pentatitanium trisilicide [#193], bismuth diffusion by exchange with a vacancy, occupying the Ti lattice site, associated with a missing Ti atom by r2SCAN => local magnetic moment on Bi in the transition state 0 μB, relaxation volume at the saddle point 12.7 Å³, nearest bismuth-silicon distance at the transition state 2.69 Å, nearest bismuth-titanium distance at the transition state 2.76 Å